Calculated properties

| Crystal | System | Functional | Remark | Binding energy E<sub>b</sub> of the hafnium 4f7/2 level with respect to the vacuum level of the surface without adsorbates (calibrated to one measured line) [eV] |
|---|---|---|---|---|
| hydroxylated monoclinic HfO2(-111), with 2.3 terminal OH, 2.3 bridging OH and 2.3 H2O per nm² | surface Hf atom (bonded to 6 O, and to N of the adsorbate; 1.9 Å below the adsorbate-free surface's top heavy atom) beside the adsorbed product of the step O-H* + Sn(NMe2)4 → O-Sn(NMe2)3* + HNMe2, coverage 0.76 per nm² | HSE06 ΔSCF on r2SCAN+rVV10 geometries | its lab check passed, but had no case like this; its calibration, in a metal, may not carry over; the product may have lower forms; less sure for a transition metal in a compound | 20.95 |